Calculated properties

formula & case & functional & remark & stable charge with the Fermi level at the VBM of β-Ga2O3 [e] & stable charge with the Fermi level at the CBM of β-Ga2O3 [e] \\
\hline
O monovacancy close to the am-Al₂O₃/beta-Ga₂O₃(2̄01) heterointerface & interface 2, depth 3.4 Å into a-Al₂O₃, 3 aluminum neighbors & HISS & one site in one model; shallow levels aren't counted; a nearby site is lower; a lower state of another sort isn't counted; a lower structure may be missing & 2 & 0.00 \\